Simulation summary

With HSE06 on r2SCAN geometries, we obtain for a Zn atom (bonded to 4 O; 3.82 Å from the defect) at an O vacancy (charge +2; the missing O was bonded to 2 In and 1 Ga; nearest metals In at 2.6 Å, In at 2.6 Å, Zn at 2.8 Å, In at 2.9 Å and Ga at 3.1 Å) in amorphous InGaZnO4 cooled from the melt at 270 K/ps (remark: such values missed their lab check; a learned potential made the glass) a quadrupole coupling C_Q of ⁶⁷Zn of 43.3 MHz.
Calculations on a Zn atom (bonded to 4 O; 3.13 Å from the defect) at interstitial H (charge +1; as a hydroxyl; nearest metals Zn at 2.3 Å, Ga at 2.4 Å, Ga at 2.8 Å, Zn at 3.0 Å and Zn at 3.1 Å) in Ga-Zn-O in the amorphous phase (Ga:Zn at. ratio 1:2) with LAK on r2SCAN geometries (remark: such values missed their lab check; a learned potential made the glass; includes a lasting rearrangement of the glass) yield a quadrupole coupling C_Q of ⁶⁷Zn of -23.1 MHz.
Calculations on a Zn atom (bonded to 4 O at 1.93 to 2.08 Å) in a-In–Ga–Zn–O with cation ratio In:Ga:Zn = 1:1:2 (quenched, defect-free, sample ID 3) with r2SCAN (remark: such values missed their lab check; a learned potential made the glass) yield a quadrupole coupling C_Q of ⁶⁷Zn of -18.0 MHz and a field-gradient asymmetry η of 0.66.
Calculations on a Zn atom (bonded to 4 O; 2.73 Å from the defect) at an O vacancy (charge 0; the missing O was bonded to 3 In and 1 Zn; nearest metals In at 2.0 Å, In at 2.0 Å, In at 2.7 Å, Zn at 2.7 Å and Zn at 2.9 Å) in In-Zn-O in the amorphous phase (In:Zn at. ratio 1:3) with LAK on r2SCAN geometries (remark: such values missed their lab check; a learned potential made the glass; it may ionize in a larger cell; the sign means little, as η is near 1) yield a quadrupole coupling C_Q of ⁶⁷Zn of -24.6 MHz.
Calculations on a Zn atom (neighbours O at 1.96, 1.99 and 2.08 Å; H at 1.61 Å; nearest metal Zn at 2.89 Å; 1.61 Å from the defect) at an O vacancy holding one H (charge -1; as H on metal; the missing O was bonded to 1 In and 2 Zn; nearest metals Zn at 1.9 Å, Zn at 2.2 Å, In at 2.4 Å, In at 2.8 Å and Zn at 3.1 Å) in a-In–Ga–Zn–O with cation ratio In:Ga:Zn = 2:1:3 with r2SCAN (remark: such values missed their lab check; a learned potential made the glass; it may ionize in a larger cell; metals trap two of the electrons, and in HSE06 such forms are almost never as stable as charge +1) yield a quadrupole coupling C_Q of ⁶⁷Zn of 22.7 MHz and a field-gradient asymmetry η of 0.79.
With HSE06 on r2SCAN geometries, we obtain for a Zn atom (bonded to 5 O; 2.86 Å from the defect) at interstitial H (charge -1; as a hydroxyl; nearest metals Zn at 2.5 Å, Zn at 2.6 Å, In at 2.7 Å, In at 2.8 Å and Zn at 2.9 Å) in a-In–Ga–Zn–O with cation ratio In:Ga:Zn = 1:1:4 (remark: such values missed their lab check; a learned potential made the glass; it may ionize in a larger cell; metals trap two of the electrons, and in HSE06 such forms are almost never as stable as charge +1) a quadrupole coupling C_Q of ⁶⁷Zn of -10.6 MHz.
With r2SCAN, we obtain for a Zn atom (bonded to 5 O; 2.45 Å from the defect) at interstitial H (charge -1; as a hydroxyl; nearest metals Zn at 2.5 Å, Zn at 2.6 Å, Zn at 2.7 Å, Ga at 2.8 Å and Ga at 2.8 Å) in a-In–Ga–Zn–O with cation ratio In:Ga:Zn = 1:3:6 (remark: such values missed their lab check; a learned potential made the glass; metals trap two of the electrons, and in HSE06 such forms are almost never as stable as charge +1) a quadrupole coupling C_Q of ⁶⁷Zn of 11.8 MHz and a field-gradient asymmetry η of 0.87.
Calculations on a Zn atom (bonded to 4 O; 3.01 Å from the defect) at interstitial H (charge +1; as a hydroxyl; nearest metals Ga at 2.4 Å, In at 2.5 Å, Zn at 2.6 Å, In at 2.6 Å and Zn at 3.0 Å) in a-In–Ga–Zn–O with cation ratio In:Ga:Zn = 2:1:1 with r2SCAN (remark: such values missed their lab check; a learned potential made the glass) yield a quadrupole coupling C_Q of ⁶⁷Zn of -14.7 MHz and a field-gradient asymmetry η of 0.07.
Calculations on a Zn atom (bonded to 4 O at 1.91 to 2.02 Å) in amorphous In-Ga-Zn oxide (In:Ga:Zn = 2:1:2) (defect-free, quenched sample 3) with r2SCAN with semicore states (remark: such values missed their lab check; a learned potential made the glass) yield a quadrupole coupling C_Q of ⁶⁷Zn of 20.3 MHz.
Calculations on a Zn atom (bonded to 4 O; 2.91 Å from the defect) at interstitial H (charge -1; as a hydroxyl; nearest metals Zn at 2.3 Å, In at 2.6 Å, In at 2.8 Å, Zn at 2.9 Å and In at 2.9 Å) in a-In–Ga–Zn–O with cation ratio In:Ga:Zn = 5:1:6 with LAK on r2SCAN geometries (remark: such values missed their lab check; a learned potential made the glass; it may ionize in a larger cell; metals trap two of the electrons, and in HSE06 such forms are almost never as stable as charge +1) yield a quadrupole coupling C_Q of ⁶⁷Zn of 18.5 MHz.
With HSE06 on r2SCAN geometries, we obtain for a Zn atom (bonded to 4 O; 3.28 Å from the defect) at an O vacancy holding two H (charge 0; as two H on metals; the missing O was bonded to 3 In and 1 Zn; nearest metals Zn at 2.1 Å, In at 2.2 Å, In at 2.3 Å, In at 2.5 Å and Zn at 3.1 Å) in a-In–Ga–Zn–O with cation ratio In:Ga:Zn = 4:2:3 (remark: such values missed their lab check; a learned potential made the glass) a quadrupole coupling C_Q of ⁶⁷Zn of 15.9 MHz.
With LAK on r2SCAN geometries, we obtain for a Zn atom (bonded to 4 O; 3.24 Å from the defect) at an O vacancy (charge 0; the missing O was bonded to 1 In, 1 Ga and 1 Zn; nearest metals Zn at 1.7 Å, In at 2.0 Å, Ga at 2.6 Å, Zn at 3.2 Å and Ga at 3.6 Å) in a-In–Ga–Zn–O with cation ratio In:Ga:Zn = 1:3:2 (remark: such values missed their lab check; a learned potential made the glass) a quadrupole coupling C_Q of ⁶⁷Zn of 25.8 MHz.